Calculated properties

PBEsol gives BiSbO4 in Cmmm (+0.8% biaxial strain in the (001) plane) a lowest zone-center optical phonon frequency (negative if imaginary) of 79.66 cm⁻¹, an average ε∞ of 6.446 and a long-wavelength refractive index n∞ averaged over polarisation directions of 2.539.

MACE-MPA-0 (machine-learned potential) predicts that Fe6CoNi5 in P4/mmm has a lowest zone-center optical phonon frequency (negative if imaginary) of 97.71 cm⁻¹.

MACE-MPA-0 (machine-learned potential) gives HfZrGe2O8 in Amm2 a lowest zone-center optical phonon frequency (negative if imaginary) of -79.22 cm⁻¹.

PET-OMat-S (machine-learned potential) predicts that AuAgSr₂As₂ in No. 187 has a lowest zone-center optical phonon frequency (negative if imaginary) of 52.22 cm⁻¹.

PBE gives ZnSiPSb in No. 25 a lowest zone-center optical phonon frequency (negative if imaginary) of -84.46 cm⁻¹.

PBE gives NiHfGe in No. 216 a lowest zone-center optical phonon frequency (negative if imaginary) of 189.5 cm⁻¹.

PET-OMat-S (machine-learned potential) predicts that PbSiC₂ in No. 160 has a lowest zone-center optical phonon frequency (negative if imaginary) of 141.9 cm⁻¹.

PET-OMat-S (machine-learned potential) predicts that TaSi₂C₂Sn in No. 156 has a lowest zone-center optical phonon frequency (negative if imaginary) of 67.49 cm⁻¹.

MACE-MPA-0 (machine-learned potential) gives Mg2CuO3 in Immm a lowest zone-center optical phonon frequency (negative if imaginary) of 156.0 cm⁻¹.

rVV10 gives BaBrI in F-43m a lowest zone-center optical phonon frequency (negative if imaginary) of 83.52 cm⁻¹.

PBE predicts that Al₂PAs in No. 160 has a lowest zone-center optical phonon frequency (negative if imaginary) of 90.37 cm⁻¹, an average ε∞ of 8.763, a long-wavelength refractive index n∞ averaged over polarisation directions of 2.960 and a birefringence (ne − no) of 0.000.

PET-MAD-S 1.6+D3(BJ) (machine-learned potential) gives Ga₈As₇P in No. 156 (-1.6% (0001) biaxial strain) a lowest zone-center optical phonon frequency (negative if imaginary) of 31.00 cm⁻¹.

PBE predicts that ZnMgSe₂ in No. 156 (under uniaxial strain of +2.25% in the [11-20] direction) has a lowest zone-center optical phonon frequency (negative if imaginary) of 53.42 cm⁻¹, an average ε∞ of 5.893 and a long-wavelength refractive index n∞ averaged over polarisation directions of 2.428.

MACE-MPA-0 (machine-learned potential) predicts that Nb₃HfC₄ in No. 59 has a lowest zone-center optical phonon frequency (negative if imaginary) of 91.11 cm⁻¹.

PBEsol predicts that Ti₂CaBaO₆ in No. 123 (+1.5% (001) biaxial strain) has a lowest zone-center optical phonon frequency (negative if imaginary) of -200.8 cm⁻¹.

MACE-MPA-0 (machine-learned potential) predicts that WC in Fm-3m (-1.5% biaxial strain in the (110) plane) has a lowest zone-center optical phonon frequency (negative if imaginary) of -173.8 cm⁻¹.